Computed values

Q: What does PET-OMAD-S (machine-learned potential) give for InTe<sub>2</sub> (indium telluride) in No. 63 (remark: doubtful: it includes the strain energy of another functional's geometry)?
A: The formation energy is -0.18 eV/atom.

Task: estimate the LDA result for CaSbSe2F in P4/nmm (remark: doubtful: it includes the strain energy of another functional's geometry).
Answer: formation energy -1.76 eV/atom

Task: estimate the MS2 result for CuGa2AsSe2 in I-4m2.
Answer: formation energy -0.39 eV/atom

Q: What does AM05 give for Sr2MnNbO6 in I4/m (remark: doubtful: it includes the strain energy of another functional's geometry)?
A: The formation energy is -2.61 eV/atom.